Computed values

## monoclinic Bi5SbTe9 (Cm), 2D sheet, 1 layer
r2SCAN+D4 results
calculated smallest direct gap: 1.353 eV

## hexagonal indium monotelluride (P63/mmc), Te_In⁰ center, 32-atom cell, Te-rich
SevenNet-0+D3(BJ) (machine-learned potential) results
formation energy: 0.61 eV

## Zr2VN3 (P-3m1)
GGA-PBEsol results
remark: doubtful
bulk modulus: 280 GPa

## monoclinic Li3GaIn2O6 (C2/m)
MACE-MPA-0 (machine-learned potential) results
elastic Debye temperature: 460.7 K

## hexagonal nickel(II) sulfide
WC results
density of states within about 0.2 eV of the Fermi level: 0.655 states/eV per atom

## PtSSe, 2D sheet
GGA-PBE results
remark: doubtful
electron affinity: 4.78 eV

## Zr2Ga (I4/mcm), neutral Ga-on-Zr antisite, 24-atom cell, Zr-rich
PET-OMat-S (machine-learned potential) results
formation energy: 1.89 eV

## monoclinic Fe5Ni2(100) (C2/m), 8.2 Å film
GGA-PBEsol results
mean distance to the nearest neighbour: 2.390 Å
distance between the film's outermost nuclei: 7.200 Å
shortest distance between two atoms: 2.338 Å

## zinc-blende mercury selenide(110) (F-43m), 13.0 Å film
r2SCAN+rVV10 results
remark: doubtful: it includes the strain energy of another functional's geometry
surface energy: 0.28 J/m2

## MgZn5O6 (P31m), (10-10) surface, 9.7 Å film
PBE+D3 results
electron affinity: 4.72 eV

## orthorhombic GeSiO4 (C2221)
GGA-PBE results
lattice constant a: 7.179 Å
lattice constant b: 7.184 Å
lattice constant c: 7.116 Å

## CoNiTe2 (P-3m1), Sb substituting for Te, 5.56% Sb
GGA-PBE results
lattice constant a: 3.993 Å
lattice constant c: 5.287 Å
change in volume per atom: -0.337 %